Calculated properties

Crystal & Space group & System & Method & Mean radial displacement of the defect's first coordination shell (positive outward) [angstrom] & Maximum host-atom displacement [angstrom] \\
\hline
In3Al5N8 & Pm & V_{N}^0 (site 2 of 8), simulation box of 32 atoms & r²SCAN & -0.055 & 0.242 \\
LiB2C4 & Amm2 & V_{C}^0 (site 1 of 3), simulation box of 28 atoms & GGA-PBEsol & 0.392 & 0.438 \\
LiMgPdSn-type VFeCoAl & - & Co_{Fe}^0, simulation box of 32 atoms & r²SCAN & 0.008 & 0.022 \\
Zn6SSe5 & P3m1 & V_{Se}^0 (site 2 of 5), simulation box of 36 atoms & GGA-PBEsol & -0.419 & 0.642 \\
Mo4S7Se & P3m1 & S_{Se}^0, simulation box of 48 atoms & PBE+D3(BJ) & -0.023 & 0.023 \\
NaCdP & P63mc & neutral Cd vacancy, 24-atom cell & r²SCAN & 0.031 & 0.204 \\
Hf2W2C3 & R-3m & C_{Hf}^0, simulation box of 28 atoms & GGA-PBE & -0.028 & 0.224 \\
WMoP2Cl2 & P3m1 & neutral Mo-on-W antisite, under +2.25% of biaxial strain in the (0001) plane, 24-atom cell & PBE+D3(BJ) & 0.000 & 0.015 \\
GeSi3O8 & Cmmm & Ge_{Si}^0 (site 2 of 2), simulation box of 24 atoms & r²SCAN & 0.064 & 0.081 \\
Rb2SbCl6 & Fm-3m & V_{Cl}^0, simulation box of 36 atoms & r²SCAN & -0.250 & 0.326 \\
In2Al3P5 & Cm & V_{P}^0 (site 4 of 5), simulation box of 30 atoms & GGA-PBEsol & -0.296 & 0.415 \\
InAs & P3m1 & V_{In}^0, simulation box of 36 atoms & GGA-PBEsol & -0.335 & 0.435 \\
TiNbRu2 & Fm-3m & neutral Ru-on-Ti antisite, 32-atom cell & GGA-PBE & 0.123 & 0.152 \\
Y2Sc3AlN6 & C2/m & V_{N}^0 (site 1 of 2), simulation box of 36 atoms & GGA-PBE & 0.087 & 0.197 \\
Ti2TaAl5 & P4/mmm & V_{Ta}^0, simulation box of 32 atoms & GGA-PBEsol & -0.035 & 0.053 \\
InAlNSb & P3m1 & neutral Sb vacancy, 36-atom cell & GGA-PBE & -0.465 & 0.546 \\
CuAu-ordered AlGaAs2 & P-4m2 & neutral Al-on-Ga antisite, 32-atom cell & GGA-PBE & -0.008 & 0.008 \\
La2YScO6 & Amm2 & neutral O vacancy (next to 2 Sc), 30-atom cell & GGA-PBEsol & 0.000 & 0.104 \\
RuNi & R-3m & Ni_{Ru}^0, simulation box of 32 atoms & r²SCAN & -0.021 & 0.038 \\
CaAuAs & P6_3/mmc & V_{Au}^0, simulation box of 24 atoms & r²SCAN & -0.120 & 0.120 \\
Nb2InC MAX phase & - & V_{In}^0, simulation box of 32 atoms & GGA-PBE & -0.007 & 0.077 \\
In2GaAlO6 & P1 & V_{O}^0 (next to 3 In), simulation box of 30 atoms & GGA-PBEsol & -0.311 & 0.432 \\
La2FeAlO6 & R-3 & V_{La}^0, simulation box of 40 atoms & GGA-PBEsol & 0.191 & 0.234 \\
cubic Ti2C & - & V_{C}^0, simulation box of 24 atoms & GGA-PBE & 0.021 & 0.048 \\
CdZnSSe & P3m1 & V_{Se}^0 (next to 4 Cd), simulation box of 32 atoms & GGA-PBE & -0.213 & 0.700 \\
Cs2AgAlCl6 & Fm-3m & V_{Cs}^0, simulation box of 40 atoms & GGA-PBEsol & 0.045 & 0.077 \\
Mg5S4Te & R-3m & V_{Mg}^0 (site 3 of 3), simulation box of 30 atoms & GGA-PBEsol & 0.082 & 0.289 \\
rock-salt PbTe & - & V_{Te}^0, simulation box of 32 atoms & GGA-PBEsol & -0.115 & 0.520 \\
MgCdS2 & R-3m & V_{S}^0, simulation box of 28 atoms & r²SCAN & -0.188 & 0.639 \\
4H-SiC & P6_3mc & C_{Si}^0 (site 1 of 2), simulation box of 32 atoms & GGA-PBE & -0.184 & 0.208 \\
InGaAlAs3 & Pm & neutral As-on-Ga antisite (site 2 of 2), 24-atom cell & GGA-PBEsol & 0.106 & 0.112 \\
La2O3 & P6/mmm & V_{O}^0, biaxially strained by +2% in the (0001) plane, cell of 30 atoms & GGA-PBEsol & 0.115 & 0.120 \\